First-principles data

Crystal & Space group & System & Method & Remark & Result \\
\hline
MoReS4 & - & isolated sheet & DFT-PBEsol & - & lowest optical phonon frequency at Γ (imaginary shown as negative) 114.9 cm^-1 \\
ScVMo2 & P2/m & +1.5% biaxial strain in the (010) plane & DFT-PBEsol & - & lowest optical phonon frequency at Γ (imaginary shown as negative) 121.8 cm^-1 \\
Ge3Si & P-4m2, #115 & [100], [001] shear strain component = +3% & DFT-PBEsol & - & lowest optical phonon frequency at Γ (imaginary shown as negative) 81.14 cm^-1 \\
CoNiPd & P3m1, #156 & - & MACE-MPA-0 (machine-learned potential) & - & lowest optical phonon frequency at Γ (imaginary shown as negative) 98.93 cm^-1 \\
O4SiTi & Cmmm, #65 & (010) in-plane biaxial strain of +1.6%, no out-of-plane cell relaxation & rigid-ion Morse (force field) & - & lowest optical phonon frequency at Γ (imaginary shown as negative) -129.2 cm^-1 \\
C2Cs2Pd & P-3m1, #164 & - & DFT (LDA) & - & lowest optical phonon frequency at Γ (imaginary shown as negative) 27.04 cm^-1; direction-averaged optical dielectric constant 5.554; direction-averaged n(0) 2.357 \\
Mg3S2Te & P3m1 & - & DFT-PBE & - & lowest optical phonon frequency at Γ (imaginary shown as negative) 46.99 cm^-1; direction-averaged optical dielectric constant 4.691; direction-averaged n(0) 2.166 \\
Co2PtNiSi4 & Pm & - & DFT-PBEsol & - & lowest optical phonon frequency at Γ (imaginary shown as negative) 119.0 cm^-1 \\
MoReS8W2 & Imm2, #44 & - & GFN1-xTB (tight binding) & doubtful: it relaxed to a cell whose proportions differ from the given one's by over 8% & lowest optical phonon frequency at Γ (imaginary shown as negative) 20.37 cm^-1 \\
HfMo4Zr & F-43m, #216 & at 15 gigapascals & MACE-MPA-0 (machine-learned potential) & - & lowest optical phonon frequency at Γ (imaginary shown as negative) 124.4 cm^-1 \\
MgSe2Zn & P3m1, #156 & - & DFT-PBE & - & lowest optical phonon frequency at Γ (imaginary shown as negative) 53.59 cm^-1 \\
NbSi8Ta2Ti & Pmm2, #25 & - & MACE-MPA-0 (machine-learned potential) & - & lowest optical phonon frequency at Γ (imaginary shown as negative) 57.96 cm^-1 \\